| Formula | Symmetry | Case | Functional | Remark | Log10 of the permeability in atoms/(m s) (100 °C) | Log10 of the permeability in atoms/(m s) (400 °C) | Log10 of the permeability in atoms/(m s) (800 °C) |
|---|---|---|---|---|---|---|---|
| dimolybdenum carbide | Pbcn, no. 60 | F diffusing interstitially, in the fastest direction, along [001], under 1 bar each of HF and H2, as if the solution stayed dilute and no compound formed | RPBE + harmonic transition-state theory on rescaled r2SCAN geometries and vibrations | not checked against measurements | -37.6 | -13.2 | -1.7 |